Calculations on Al2S3 [C2/c] with DFT (r2SCAN) yield a volume per atom of 17.8 Å3/atom.

With hybrid DFT (HSE06), we obtain for ZnCdLa2P2O2 [P-4m2] (fixed La2CdZnAs2O2 cell) a calculated band gap Eg of 1.85 eV.